Computed values

SevenNet-0 (machine-learned potential) gives Co on the Ni site (Co(Ni)) in tetragonal Ge₃NiSr [I4mm] (substituted fraction x = 1/5) a substitution energy of 0.2 eV.
HSE06 gives I on the Cl site (I(Cl)) (site 1 of 2) in rhombohedral CdCl₆Na₂Sn [R3] (substituted fraction x = 1/24) a calculated largest energy gap near the Fermi level of 3.587 eV and a calculated HOMO-LUMO gap of 3.587 eV.